First-principles data

Q: What does MACE-MPA-0 (machine-learned potential) give for GaAlAsSb (R3m)?
A: The elastic constant C44 is 24.04 GPa, the Poisson's ratio νH in the Hill approximation is 0.288, the empirical-model Hv is 4.222 GPa, the polycrystalline longitudinal sound velocity is 4.507 km s⁻¹, the S-wave velocity of the polycrystalline material is 2.461 km s⁻¹ and the elastic-constant Debye temperature TD is 274.5 K.